NiS in P4/nmm by r2SCAN+rVV10 => signed spin polarisation of the current (majority +, minority −) 0.0 %, root-mean-square band velocity at EF 3.82 10⁵ m/s, smallest principal value of the plasma frequency tensor 1.96 eV, ρ0λ 8.4 10⁻¹⁶ Ω m², ρλ along the best axis 6.0 10⁻¹⁶ Ω m², ρλ along the worst axis 40.6 10⁻¹⁶ Ω m²
triclinic At6BrIRb2 in P1, No. 1 by r2SCAN+rVV10 => static dielectric constant 15
YRu3Si2 in P6/mmm by r2SCAN meta-GGA => mass per unit volume 7.77 g/cm^3, energy relative to competing phases 113 meV per atom, cohesive energy 6.09 eV per atom, N(EF) 0.59 per eV per atom
rhombohedral AsB3Se6 in R-3, No. 148 by r2SCAN meta-GGA => theoretical Kane energy at the minimum direct band gap 0.00 eV
perovskite lanthanum tungsten nitride by r2SCAN meta-GGA => mass per unit volume 9.34 g/cm^3, cohesive energy 6.47 eV per atom
cubic lanthanum dihydride by r2SCAN+rVV10 => signed spin polarisation of the current (majority +, minority −) 0.0 %, root-mean-square band velocity at EF 5.53 10⁵ m/s, smallest principal value of the plasma frequency tensor 4.01 eV, ρ0λ 17.2 10⁻¹⁶ Ω m², ρλ along the best axis 17.2 10⁻¹⁶ Ω m², ρλ along the worst axis 17.2 10⁻¹⁶ Ω m²
SrAg2GeSe4 in I222 by r2SCAN+rVV10 => mass per unit volume 5.72 g/cm^3, energy relative to competing phases -7 meV per atom, cohesive energy 3.68 eV per atom
orthorhombic CaZn intermetallic in Cmcm, No. 63 by phonons alone in r2SCAN, at 300 K => mean free path of conduction electrons at 300 K with the r2SCAN meta-GGA 7.1 nm
tetragonal Na2BaSnS4 (sodium barium tin sulfide) in I-42d, No. 122 by r2SCAN meta-GGA => maximum thickness-extensional electromechanical coupling k_t² 0.1 %, maximum longitudinal piezoelectric strain coefficient 2.2 pC/N, piezoelectric coefficient e33 along the direction of its maximum 0.08 C/m², maximum effective transverse piezoelectric coefficient e31,f 0.11 C/m², maximum piezoelectric voltage constant g33 22.5 mV m/N, max. harvester FoM e31,f²/ε 0.1 GPa
orthorhombic HoCu3Cl6 (holmium copper chloride) in Pmn21, No. 31, no spin by r2SCAN meta-GGA => volume 23 Å³ per atom
ScNiAs in F-43m by r2SCAN, of the electrons alone, at long wavelengths => double refraction 0.000, refractive index n 3.989
rhombohedral PbSnTe2 (lead tin telluride) in R-3m, No. 166 by HSE06 with spin-orbit coupling => HSE06+SOC band gap 0.07 eV, signed inversion gap at the HSE06 level (positive if normal, negative if inverted) 0.07 eV